Q: What does r2SCAN meta-GGA give for tetragonal Y3Rh2Pd (P4/mmm)?
A: The plasma frequency is 4.78 eV, the Fermi-surface rms average of vF is 5.50 ×10⁵ m/s, the ρ0 × λ is 13.8 ×10⁻¹⁶ Ω m², the minimum plasma energy ħω_p is 4.34 eV, the ħω_p (max) is 5.57 eV and the electrical resistivity times electron mean free path (ρ·λ) for transport along the best axis is 11.9 ×10⁻¹⁶ Ω m².

Q: What does r2SCAN meta-GGA give for Mg13Ga3 (Amm2)?
A: The plasma frequency is 4.39 eV, the Fermi-surface rms average of vF is 6.56 ×10⁵ m/s, the ρ0 × λ is 18.1 ×10⁻¹⁶ Ω m², the minimum plasma energy ħω_p is 4.19 eV, the ħω_p (max) is 4.51 eV and the electrical resistivity times electron mean free path (ρ·λ) for transport along the best axis is 17.3 ×10⁻¹⁶ Ω m².

Q: What does r2SCAN meta-GGA give for orthorhombic Sc5Sn (Cmmm)?
A: The plasma frequency is 2.06 eV, the Fermi-surface rms average of vF is 2.28 ×10⁵ m/s, the ρ0 × λ is 29.4 ×10⁻¹⁶ Ω m², the minimum plasma energy ħω_p is 1.84 eV, the ħω_p (max) is 2.27 eV and the electrical resistivity times electron mean free path (ρ·λ) for transport along the best axis is 24.6 ×10⁻¹⁶ Ω m².

Task: estimate the r2SCAN meta-GGA result for cubic Sr2TaNbO6 (Fm-3m).
Answer: plasma frequency 4.86 eV, Fermi-surface rms average of vF 7.08 ×10⁵ m/s and ρ0 × λ 14.7 ×10⁻¹⁶ Ω m²

Task: estimate the r2SCAN meta-GGA result for tetragonal La2FeCuC (P4/mmm).
Answer: plasma frequency 2.38 eV, Fermi-surface rms average of vF 2.86 ×10⁵ m/s, ρ0 × λ 28.2 ×10⁻¹⁶ Ω m², minimum plasma energy ħω_p 2.37 eV, ħω_p (max) 2.40 eV and electrical resistivity times electron mean free path (ρ·λ) for transport along the best axis 26.2 ×10⁻¹⁶ Ω m²

Task: estimate the r2SCAN meta-GGA result for LiNpHfS4 (Imma).
Answer: plasma frequency 0.26 eV, Fermi-surface rms average of vF 1.54 ×10⁵ m/s, minimum plasma energy ħω_p 0.17 eV, ħω_p (max) 0.33 eV, electrical resistivity times electron mean free path (ρ·λ) for transport along the best axis 721 ×10⁻¹⁶ Ω m² and current spin polarization 95 %

Task: estimate the r2SCAN meta-GGA result for tetragonal Ba2Sr (I4/mmm).
Answer: plasma frequency 1.91 eV, Fermi-surface rms average of vF 3.47 ×10⁵ m/s, ρ0 × λ 50.4 ×10⁻¹⁶ Ω m², minimum plasma energy ħω_p 1.69 eV, ħω_p (max) 2.28 eV and electrical resistivity times electron mean free path (ρ·λ) for transport along the best axis 36.6 ×10⁻¹⁶ Ω m²

Q: What does r2SCAN+rVV10 give for monoclinic Ba3SrPt (C2/m)?
A: The plasma frequency is 1.81 eV, the Fermi-surface rms average of vF is 3.20 ×10⁵ m/s, the ρ0 × λ is 50.9 ×10⁻¹⁶ Ω m², the minimum plasma energy ħω_p is 1.54 eV, the ħω_p (max) is 2.09 eV and the electrical resistivity times electron mean free path (ρ·λ) for transport along the best axis is 38.4 ×10⁻¹⁶ Ω m².

Q: What does r2SCAN meta-GGA give for IrGeAs (P21/c)?
A: The plasma frequency is 0.41 eV, the Fermi-surface rms average of vF is 2.12 ×10⁵ m/s, the ρ0 × λ is 683 ×10⁻¹⁶ Ω m², the minimum plasma energy ħω_p is 0.35 eV, the ħω_p (max) is 0.45 eV and the electrical resistivity times electron mean free path (ρ·λ) for transport along the best axis is 613 ×10⁻¹⁶ Ω m².

Task: estimate the r2SCAN meta-GGA result for orthorhombic LaFe2Ga (Pmma).
Answer: plasma frequency 3.29 eV, Fermi-surface rms average of vF 3.69 ×10⁵ m/s, ρ0 × λ 19.3 ×10⁻¹⁶ Ω m², minimum plasma energy ħω_p 2.91 eV, ħω_p (max) 3.50 eV and electrical resistivity times electron mean free path (ρ·λ) for transport along the best axis 17.3 ×10⁻¹⁶ Ω m²

Task: estimate the r2SCAN meta-GGA result for cubic TiCoIrZn (F-43m).
Answer: plasma frequency 2.63 eV, Fermi-surface rms average of vF 3.64 ×10⁵ m/s and ρ0 × λ 28.1 ×10⁻¹⁶ Ω m²

Q: What does r2SCAN meta-GGA give for tetragonal Ti2MnIr2AuAl2 (P-4m2)?
A: The plasma frequency is 3.29 eV, the Fermi-surface rms average of vF is 4.43 ×10⁵ m/s, the ρ0 × λ is 21.1 ×10⁻¹⁶ Ω m², the minimum plasma energy ħω_p is 3.24 eV, the ħω_p (max) is 3.38 eV and the electrical resistivity times electron mean free path (ρ·λ) for transport along the best axis is 19.4 ×10⁻¹⁶ Ω m².

Q: What does r2SCAN meta-GGA give for monoclinic Sr2Zn3In (Cm)?
A: The plasma frequency is 3.50 eV, the Fermi-surface rms average of vF is 5.15 ×10⁵ m/s, the ρ0 × λ is 23.7 ×10⁻¹⁶ Ω m², the minimum plasma energy ħω_p is 2.64 eV, the ħω_p (max) is 4.11 eV and the electrical resistivity times electron mean free path (ρ·λ) for transport along the best axis is 17.5 ×10⁻¹⁶ Ω m².

Q: What does r2SCAN meta-GGA give for tetragonal YMnPd6 (P4/mmm)?
A: The plasma frequency is 3.76 eV, the Fermi-surface rms average of vF is 3.41 ×10⁵ m/s, the ρ0 × λ is 15.0 ×10⁻¹⁶ Ω m², the minimum plasma energy ħω_p is 3.04 eV, the ħω_p (max) is 4.07 eV and the electrical resistivity times electron mean free path (ρ·λ) for transport along the best axis is 13.6 ×10⁻¹⁶ Ω m².

Task: estimate the r2SCAN+rVV10 result for Ba5VN5 (C2/m).
Answer: plasma frequency 0.34 eV, Fermi-surface rms average of vF 1.43 ×10⁵ m/s, ρ0 × λ 708 ×10⁻¹⁶ Ω m², minimum plasma energy ħω_p 0.14 eV, ħω_p (max) 0.54 eV and electrical resistivity times electron mean free path (ρ·λ) for transport along the best axis 296 ×10⁻¹⁶ Ω m²

Q: What does r2SCAN meta-GGA give for monoclinic YAu11In (C2/m)?
A: The plasma frequency is 4.81 eV, the Fermi-surface rms average of vF is 7.38 ×10⁵ m/s, the ρ0 × λ is 16.8 ×10⁻¹⁶ Ω m², the minimum plasma energy ħω_p is 4.26 eV, the ħω_p (max) is 5.21 eV and the electrical resistivity times electron mean free path (ρ·λ) for transport along the best axis is 14.6 ×10⁻¹⁶ Ω m².